First-principles data

crystal  symmetry  functional  largest on-site spin moment [Bohr magnetons]
BaRuO4  P21/c  r²SCAN  0.918